Task: estimate the r2SCAN+rVV10 result for C4H10F4GeS2 (space group No. 14) (remark: doubtful).
Answer: electron effective mass 3.36 electron masses

Task: estimate the rVV10 result for C4H3N3 (space group No. 7) (+4.5% axial strain along [001] at fixed cross-section).
Answer: theoretical smallest direct gap 4.289 eV

Task: estimate the PET-MAD-S 1.6 (machine-learned potential) result for Zr2V2C3N (space group No. 166) (at the lattice parameters of Ti2V2C3N).
Answer: shear modulus (Hill average) 240.1 GPa, Young's modulus (Hill average) 599.9 GPa, elastic constant C11 685.2 GPa, elastic constant C12 216.8 GPa, elastic constant C13 275.1 GPa and elastic constant C33 689.6 GPa

Task: estimate the HSE06+D3 result for BTe3O3F15 (space group P63/m) (+1.5% biaxial strain in the (0001) plane).
Answer: theoretical smallest direct gap 6.478 eV, energy relative to the unstrained cell -0.245 meV/atom and mean in-plane stress, positive in tension 0.521 GPa

Task: estimate the LDA result for B19 WIr (+2.4% uniaxial strain parallel to [001]) (remark: doubtful).
Answer: mean Fermi velocity 5.206 10⁵ m/s

Task: estimate the vdW-DF-cx result for HfNbN (space group No. 129).
Answer: volume 13.9 Å³ per atom

Q: What does optPBE-vdW give for In2SnC (space group No. 194)?
A: The volume is 21.0 Å³ per atom.

Q: What does vdW-DF3-opt1 give for Rh2Ga2Sn (space group No. 164)?
A: The formation energy is -0.43 eV per atom.

Task: estimate the optB88-vdW result for CrIr3Rh2 (space group No. 38).
Answer: theoretical band gap 0.00 eV

Q: What does MVS give for NiPd2Fe (space group No. 123) (under biaxial strain of +2% in the (001) plane)?
A: The magnetic moment is 1.19 μB per atom.

Task: estimate the PBEsol result for CaHgAs (space group No. 186) (at the lattice parameters of CaAuAs).
Answer: density of states within about 0.2 eV of the Fermi level 0.361 states/eV per atom

Task: estimate the PBEsol+DMFT result for NiAuCu3In (space group No. 156).
Answer: theoretical band gap 0.00 eV

Q: What does BLYP give for Sr6SbP5 (space group P31m) (remark: doubtful: the gap is so narrow that the bands may be inverted)?
A: The hole mass (harmonic mean over directions) is 0.596 m_e.

Q: What does HSE06 give for Ru2In3Pb (space group Pmna)?
A: The density of states within about 0.4 eV of the Fermi level is 0.439 states/eV per atom.

Task: estimate the r2SCANh result for MgZrO3 (magnesium zirconium trioxide) (space group No. 167).
Answer: theoretical band gap 5.64 eV

Q: What does r2SCAN give for Ti5Co7 (space group P-3m1) (remark: doubtful)?
A: The magnetic moment is 0.31 μB per atom.

Task: estimate the HSE06+BSE result for CuBC4N4 (copper(I) tetracyanoborate) (space group No. 215) (under biaxial strain of +2% in the (110) plane).
Answer: binding energy of the lowest direct exciton 1.601 eV, energy of the lowest bright exciton 3.308 eV and refractive index at 589 nm with excitons 1.917

Q: What does PBEsol give for Fe3Co4Pd (space group No. 6) ((001)-plane biaxial strain: +1.5%, cell clamped out of plane) (remark: doubtful)?
A: The energy relative to the unstrained cell is 6.718 meV/atom.

Q: What does r2SCAN+D3(BJ) give for C14H8O2 (space group P21/c) (at 1.5 GPa)?
A: The electron effective mass is 2.35 electron masses.

Task: estimate the PBEsol result for Cu2Nb2SeS5 (space group No. 8).
Answer: formation energy -0.75 eV per atom

Task: estimate the LDA result for Ti2Fe7 (space group No. 69) (remark: doubtful: it includes the strain energy of another functional's geometry).
Answer: formation energy -0.20 eV per atom

Task: estimate the r2SCAN result for Nb3Si5C8 (space group No. 156) (under 4 GPa).
Answer: volume 11.6 Å³ per atom

Task: estimate the CHGNet 0.3.0 (machine-learned potential) result for Ge3Sn4C3 (space group R3m) (at 5 GPa).
Answer: volume 18.4 Å³ per atom

Q: What does PET-OMAD-S (machine-learned potential) give for Rh2In2Sn (space group No. 164)?
A: The shear modulus (Hill average) is 48.81 GPa, the Young's modulus (Hill average) is 129.5 GPa, the elastic constant C11 is 187.2 GPa, the elastic constant C12 is 98.94 GPa, the elastic constant C13 is 84.52 GPa and the elastic constant C33 is 207.8 GPa.